Simulation summary

We ran transition-state theory on r2SCAN+rVV10 (no better than guessing on published processes) on the initial uptake of MoCl5 after the inhibitor thiophene (100 Pa; a full layer wherever it stays) on bare TiN(100) versus amorphous SiO2 with 4.1 OH per nm² (precursor at 10 Pa) (remark: this method missed its lab check on sticking probabilities; first steps on ideal surfaces, not a film's selectivity; one patch of a glass that a learned potential made; the slab has a lower form; this approach missed its lab check on selectivity; uptake on SiO2 may be too low; uptake on TiN(100) is rough) and found that its log10 of the uptake rate on TiN(100) over that on SiO2 (250 °C) is 1.0, its log10 of the uptake rate on TiN(100) over that on SiO2 (400 °C) is 1.8 and its log10 of the uptake rate on TiN(100) over that on SiO2 (550 °C) is 2.2.